First-principles data

Q: What does r²SCAN give for BiTl5F8 (R-3m, #166)?
A: The 6s-projected electron count per Tl site in the occupied bands is 1.9, the DOS-weighted average of E − E_VBM over occupied Tl 6s states is -2.61 eV, the 6p-projected electron count per Tl site in the occupied bands is 0.5, the DOS-weighted average of E − E_VBM over occupied Tl 6p states is -2.86 eV, the 6s-projected electron count per Bi site in the occupied bands is 1.8 and the DOS-weighted average of E − E_VBM over occupied Bi 6s states is -7.67 eV.

Task: estimate the r²SCAN+rVV10 result for PuScBr4 (P-1, #2).
Answer: 3d-projected electron count per Sc site in the occupied bands 1.7, DOS-weighted average of E − E_VBM over occupied Sc 3d states -2.71 eV, 6d-projected electron count per Pu site in the occupied bands 1.6, DOS-weighted average of E − E_VBM over occupied Pu 6d states -4.51 eV, 5f-projected electron count per Pu site in the occupied bands 5.7 and DOS-weighted average of E − E_VBM over occupied Pu 5f states -0.79 eV

Q: What does r²SCAN give for AuPd5Ti6 (Cmmm, #65)?
A: The 3d-projected electron count per Ti site in the occupied bands is 2.8, the centroid of the occupied Ti 3d PDOS (EF = 0) is -1.75 eV, the 4d-projected electron count per Pd site in the occupied bands is 9.2, the centroid of the occupied Pd 4d PDOS (EF = 0) is -3.78 eV, the 5d-projected electron count per Au site in the occupied bands is 9.5 and the centroid of the occupied Au 5d PDOS (EF = 0) is -5.63 eV.

Task: estimate the r²SCAN+rVV10 result for SnTlAsTe3 (P2_1/m, #11).
Answer: 5p-projected electron count per Sn site in the occupied bands 2.0, centroid of the occupied Sn 5p PDOS (EF = 0) -4.12 eV, 4s-projected electron count per As site in the occupied bands 1.8, centroid of the occupied As 4s PDOS (EF = 0) -11.27 eV, 4p-projected electron count per As site in the occupied bands 3.1 and centroid of the occupied As 4p PDOS (EF = 0) -4.10 eV

Q: What does r²SCAN give for Sn3Zn4Ba (P4/mmm, #123)?
A: The 5p-projected electron count per Sn site in the occupied bands is 3.8 and the centroid of the occupied Sn 5p PDOS (EF = 0) is -2.77 eV.

Q: What does r²SCAN give for PdSrO3 (R-3c, #167)?
A: The 4d-projected electron count per Pd site in the occupied bands is 7.9, the DOS-weighted average of E − E_VBM over occupied Pd 4d states is -3.84 eV, the 2p-projected electron count per O site in the occupied bands is 5.0 and the DOS-weighted average of E − E_VBM over occupied O 2p states is -2.46 eV.

Task: estimate the r²SCAN result for K4PbO4 (P-1).
Answer: 2p-projected electron count per O site in the occupied bands 5.1 and DOS-weighted average of E − E_VBM over occupied O 2p states -0.61 eV

Q: What does r²SCAN+rVV10 give for CdBaSbH (P4/nmm, #129)?
A: The 5p-projected electron count per Sb site in the occupied bands is 4.6, the DOS-weighted average of E − E_VBM over occupied Sb 5p states is -2.27 eV, the 1s-projected electron count per H site in the occupied bands is 1.6 and the DOS-weighted average of E − E_VBM over occupied H 1s states is -2.67 eV.

Q: What does r²SCAN give for Hf6O (R-3, #148)?
A: The 5d-projected electron count per Hf site in the occupied bands is 2.9, the centroid of the occupied Hf 5d PDOS (EF = 0) is -1.79 eV, the 2p-projected electron count per O site in the occupied bands is 4.8 and the centroid of the occupied O 2p PDOS (EF = 0) is -7.50 eV.

Task: estimate the r²SCAN+rVV10 result for C12H12N2O2S (P-1, #2).
Answer: 2p-projected electron count per C site in the occupied bands 2.6, DOS-weighted average of E − E_VBM over occupied C 2p states -5.25 eV, 1s-projected electron count per H site in the occupied bands 0.7, DOS-weighted average of E − E_VBM over occupied H 1s states -5.53 eV, 2p-projected electron count per O site in the occupied bands 4.7 and DOS-weighted average of E − E_VBM over occupied O 2p states -4.01 eV

Task: estimate the r²SCAN+rVV10 result for InCaRbTe3 (Cmcm, #63).
Answer: 4p-projected electron count per Rb site in the occupied bands 6.0, DOS-weighted average of E − E_VBM over occupied Rb 4p states -11.11 eV, 5s-projected electron count per In site in the occupied bands 1.1, DOS-weighted average of E − E_VBM over occupied In 5s states -5.95 eV, 5p-projected electron count per In site in the occupied bands 1.9 and 5s-projected electron count per Te site in the occupied bands 1.8

Task: estimate the r²SCAN result for U2K5O4F9 (C2/c, #15).
Answer: 3p-projected electron count per K site in the occupied bands 6.0, DOS-weighted average of E − E_VBM over occupied K 3p states -10.32 eV, 6d-projected electron count per U site in the occupied bands 1.6, DOS-weighted average of E − E_VBM over occupied U 6d states -2.89 eV, 5f-projected electron count per U site in the occupied bands 2.5 and DOS-weighted average of E − E_VBM over occupied U 5f states -1.43 eV

Q: What does r²SCAN+rVV10 give for AuBeCsS2 (Cmme, #67)?
A: The 5p-projected electron count per Cs site in the occupied bands is 5.9, the DOS-weighted average of E − E_VBM over occupied Cs 5p states is -9.46 eV, the 5d-projected electron count per Au site in the occupied bands is 9.6, the DOS-weighted average of E − E_VBM over occupied Au 5d states is -4.28 eV, the 3p-projected electron count per S site in the occupied bands is 4.8 and the DOS-weighted average of E − E_VBM over occupied S 3p states is -3.73 eV.

Q: What does r²SCAN give for Ag3Au4In (I4/mmm)?
A: The 4d-projected electron count per Ag site in the occupied bands is 9.9, the centroid of the occupied Ag 4d PDOS (EF = 0) is -4.74 eV, the 5d-projected electron count per Au site in the occupied bands is 9.7, the centroid of the occupied Au 5d PDOS (EF = 0) is -4.52 eV, the 5s-projected electron count per In site in the occupied bands is 1.4 and the centroid of the occupied In 5s PDOS (EF = 0) is -6.05 eV.

Task: estimate the r²SCAN result for Ni2ScSb (P6_3/mmc, #194).
Answer: 5p-projected electron count per Sb site in the occupied bands 3.8 and centroid of the occupied Sb 5p PDOS (EF = 0) -4.38 eV

Q: What does r²SCAN+rVV10 give for C16H17N3O2 (P-1, #2)?
A: The 2p-projected electron count per N site in the occupied bands is 4.0 and the DOS-weighted average of E − E_VBM over occupied N 2p states is -5.29 eV.